First-principles data

We ran PET-OMat-S (machine-learned potential) on monoclinic CaNi3Sb2 (C2/m) and found that its bulk modulus B is 74 GPa.
When a neutral As antisite on the S site (As(S)) (next to 1 S) in a sheet of AsS2 (30-atom cell) is calculated with DFT (PBEsol) (remark: doubtful), the electron work function is 5.36 eV.